DFT results

Crystal & Case & Method & Remark & Result \\
\hline
bilayer of WSiGeN4 (N-Ge-N-W-N-Si-N from the bottom) on WSi2N4 in AbBcBbA BcCaCcB stacking & stacking sequence read from the bottom up, capital letters denote anions, lattice-matched by strain & r2SCAN+rVV10 & not checked against measurements & interlayer spacing between the facing atomic planes 2.916 Å; electrostatic potential step (vacuum above minus below) 682.2 mV; interlayer shear mode of rigid layers 16.2 cm-1; interlayer breathing mode of rigid layers 27.6 cm-1; electron transfer from the lower layer to the upper -2.49 ×10¹² cm⁻² \\
HfSSe/HfSe2 heterobilayer (top/bottom) in AbC/AcB stacking, upper layer Se-Hf-S bottom to top & stacking sequence read from the bottom up, capital letters denote anions, lattice-matched by strain & rev-vdW-DF2 & not checked against measurements; sensitive to the choice of valence shells & interlayer spacing between the facing atomic planes 3.107 Å \\